| Compound | Space group | System | Functional | Remark | Result |
|---|---|---|---|---|---|
| loss of one H atom from adsorbed Si2H6 to the Ir(211) surface, leaving SiH3SiH2* and H*, at a fluorine precoverage of 12.8 atoms per nm² | - | periodic surface cell of 1.09 square nanometres | harmonic transition-state theory on RPBE//rev-vdW-DF2 | the layer rearranges into a higher form than its reference, and a lower one may exist; a pose with a barely broken bond is lower; an adsorbed state may be short-lived; it may split as it lands; the barrier may be too low, as DFT didn't follow the whole path; an earlier saddle may be higher; the reactant is unbound in this method, so this means little | log10(k1/s⁻¹), forward step, T = 200 °C 13.0; log10(k1/s⁻¹), forward step, T = 300 °C 13.1; log10(k1/s⁻¹), forward step, T = 400 °C 13.1 |
| TaC | Fm-3m | shear plane (001), shear direction [110], remaining stresses zero | DFT-r2SCAN | past the first instability in r2SCAN | d_min(Ta–C) at peak stress (neighbor pairs of the unstrained lattice) 2.21 Å; largest separation of initially neighbouring tantalum and carbon atoms at the highest stress reached 2.38 Å |
| the reaction Rh(acac)(cod)(g) → Rh(s) + 11/2 C2H2(g) + 2 CO(g) + 4 H2(g) | - | acac: acetylacetonate, cod: 1,5-cyclooctadiene | r2SCAN+rVV10//rev-vdW-DF2 | this method missed its lab check, putting depositions too far uphill | reaction energy (electronic) 17.99 eV; free energy of reaction, ΔGr, at 200 °C and a partial pressure of 1 bar for each gas 8.68 eV; free energy of reaction, ΔGr, at 300 °C and a partial pressure of 1 bar for each gas 7.05 eV; free energy of reaction, ΔGr, at 400 °C and a partial pressure of 1 bar for each gas 5.41 eV |
| Si dangling bond (backed by three C) with added NH2 near the interface of nitrided SiO2 on the polar faces of 4H-SiC | - | d = 0.7 Å into 4H-SiC, interface 1, 4H-SiC (0001) (Si face)/nitrided SiO2 | HISS | one site in one model; the site was built around H, so may be tight; a lower structure may be missing; the passivant also bonds to other atoms; its rebonding leaves an atom further out short of a bond; its depth differs with its charge; not checked against measurements | binding energy (positive if bound) relative to a free NH2 radical, charge +1 before and after 0.36 eV |
| reaction MoH2(EtCp)2* + O* → MoH2(cyclo[C(CH2CH2)CHCHCHCH])(EtCp)* + OH* on Mo(110) precovered with 9.1 O per nm² | - | periodic surface cell of 1.75 square nanometres | optB88-vdW//rev-vdW-DF2 | the same calculation in rev-vdW-DF2 missed its lab check on clean surfaces' barriers; an adsorbate's ring lies on the surface, and has nearly left its metal | Ea relative to separately adsorbed reactants 2.57 eV |
| monoclinic ZrO2 | - | cobalt dopant on a zirconium site (Co(Zr)), charge +2, spin 5/2, about C1 symmetry, nucleus: O with 1 Co at 1.73 Å and 2 Zr at 2.26 Å, 1.73 Å from the atom with the most spin | PBEsol on HSE06 geometries | a lower, rearranged state exists; the ground state is unsure; another electronic state than HSE06's | isotropic hyperfine interaction with the oxygen-17 nucleus -5.13 MHz; ¹⁷O anisotropic HFCC A_aniso (A∥ = A_iso + 2A_aniso) -6.67 MHz; electric quadrupole interaction constant eQV_zz/h of O-17 -2.82 MHz; local spin population from Voronoi analysis 0.434 electrons |
| a-GaZnO (Ga:Zn = 2:1) | - | Ga atom (bonded to 4 O and 1 H; to 4 O without the defect; 2.04 Å from the defect) at interstitial H (charge -1; as H on metal; nearest metals Ga at 1.6 Å, Ga at 2.0 Å, Ga at 2.5 Å, Ga at 3.1 Å and Zn at 3.4 Å) | DFT-r2SCAN | such values missed their lab check; a learned potential made the glass; usually not the lowest form at this charge | C_Q(⁷¹Ga) -16.4 MHz; asymmetry ηQ of the quadrupole coupling tensor 0.84 |
| zinc-blende GaAs | F-43m | Ta on Ga's site, charge +1, spin 1/2, about D2d symmetry, nucleus: As with 4 Ga at 2.45 to 2.46 Å, 4.7 Å from the atom with the most spin, mean of 8 alike | r2SCAN on HSE06 geometries | the isotropic part lacks core polarization; in a test radical the isotropic part was over 25% off the all-electron value | Fermi contact hyperfine constant of ⁷⁵As 1.88 MHz; ⁷⁵As dipolar hyperfine coupling A_dip (A∥ = A_iso + 2A_dip) 0.70 MHz |
| a bilayer of SnSSe (Se-Sn-S from the bottom) on SnSe2 in AbC BaC stacking | - | sites lettered from the bottom, anions in capitals, strained to a common lattice | DFT (LDA) | not checked against measurements | energy measured from that of the AbC AcB stacking sequence 9.99 meV per unit cell; d_int (distance between the layers' facing atomic planes) 2.785 Å; electrostatic potential offset between vacuum plateaus (top minus bottom) -322.9 mV; frequency of the shearing vibration between rigid layers 20.9 cm-1; layer-breathing phonon frequency with the layers treated as rigid 30.9 cm-1 |
| Si/C co-substituted wurtzite Al0.75Sc0.25N (2.08% of cation sites Si, 2.08% of anion sites C) | - | zero stress, one Al35Sc12SiCN47 SQS supercell, best unconstrained minimum-energy path found for switching 48 f.u. | HSE06 on r2SCAN+rVV10 geometries | - | theoretical bandgap energy (at the transition state) 3.9 eV |
| (101) surface of α-cristobalite SiO2 with 4.9 NH2 groups per nm² | - | band of the rock of CH3 bonded to C (mixed with the rock of CH3 bonded to N; rock of CH2 bonded to C and N; the highest in wavenumber of 3 such; one mode per cell) at the reacting site after the step N-H* + Hf(NEtMe)4 → N-Hf(NEtMe)3* + HNEtMe, slab model with a cell area of 1.6 nm² | rev-vdW-DF2 | such values missed their lab check in r2SCAN+rVV10; one of several forms of this termination; the product may have lower forms | harmonic vibrational frequency 1187 cm-1 |
| bond-breaking step RuCl4* → RuCl3* + chlorine adatom on ruthenium (0001) with a preadsorbed CO density of 7.9 nm⁻² | - | periodic surface cell of 1.02 square nanometres | harmonic transition-state theory on rev-vdW-DF2 | this method missed its lab check on clean surfaces' barriers; may be too fast, as any rise to the separated fragments isn't counted | log10(k1/s⁻¹), forward step, T = 200 °C 9.4; log10(k1/s⁻¹), forward step, T = 300 °C 10.1; log10(k1/s⁻¹), forward step, T = 400 °C 10.6; log10 γ (reaction probability per gas-phase collision with the surface, no blocking by the layer, 300 °C) 0.0 |